Computed values

C28H28Br2Cd2N4O10 (0 1 1) surface [#2], H termination above H and H / r²SCAN+rVV10 / calculated electronic band gap of the surface 3.08 eV